First-principles data

Within LAK on r²SCAN geometries, an O atom (bonded to 2 In and 1 Ga; 3.77 Å from the defect) at interstitial H (charge +1; as a hydroxyl; nearest metals Ga at 2.4 Å, In at 2.6 Å, In at 2.8 Å, Zn at 2.9 Å and Ga at 3.1 Å) in amorphous InGaZnO$_4$ cooled from the melt at 270 K/ps (remark: such values missed their lab check; a learned potential made the glass) is found to have an electric quadrupole coupling constant C_Q of the O-17 nucleus of 4.05 MHz.